DFT results

| crystal | symmetry | case | functional | remark | ρ_0 [μΩ·cm] | specific residual resistivity of the defects ρ_0/c [μΩ cm per % of sites] |
|---|---|---|---|---|---|---|
| titanium disilicide (TiSi2) | Fddd, No. 70 | Ru randomly substituted for Ti, Ti-site fraction 36%, overall site fraction 11.9/100, no phonons, direction-averaged | LDA + Kubo-Greenwood on PBEsol geometries | the true value may be far higher, owing to localization | 329 | 28 |